ωB97X-D3(BJ) gives the pre-abstraction complex for TiF4 + SiH3 → TiF3 + SiH3F (gas phase) (spin doublet) a Ti–F distance (bond broken in the reaction) of 1.76 angstrom, a Mayer bond order of the Ti–F bond broken in the reaction of 0.96, a Si–F distance (bond formed in the reaction) of 3.17 angstrom and a Mayer bond order (MBO) of the Si–F bond created during the reaction of 0.00. r²SCAN on HSE06 geometries gives Au_Si–H_i in diamond cubic Si [Fd-3m, no. 227] (charge -1, spin 1/2, about C1 symmetry, nucleus: Si with 4 Si at 2.36 to 2.37 Å, 3.81 Å from the atom with the most spin) (remark: the isotropic part lacks core polarization) an isotropic hyperfine constant a(²⁹Si) of -30.0 MHz and a ²⁹Si dipolar hyperfine coupling T (A∥ = a_iso + 2T) of -4.54 MHz. RPBE//rev-vdW-DF2 gives the (101) facet of orthorhombic Rh2Si [Pnma, no. 62] (outer planes as cut: Rh/Si/Rh/Rh at depths of 0.0/0.4/0.6/0.8 Å, axes: 5.5 × 3.9 × 7.4 Å) (remark: not checked against measurements) a specific surface energy of 1.97 J/m^2. DD-r²SCAN gives As_O in monoclinic HfO2 [P2_1/c, no. 14] (oxygen site having 3 hafnium neighbours, mean distance 2.08 Å, excess of spin-up over spin-down worth 0 μB at charge +7 and 1 μB at charge +6) (remark: it has rearranged away from the named sites; one charge is never the lowest (negative U); an unsure charge correction; the carrier changes its orbital on the way; one vibration describes it poorly; the host also self-traps holes; such barriers missed their lab check, and real ones can be far lower) a height of the crossing point above the initial-state minimum in the configuration coordinate diagram, hole capture at q = +6 of 0.01 eV and a Marcus activation energy for hole capture by the defect in charge state +6 of 0.00 eV.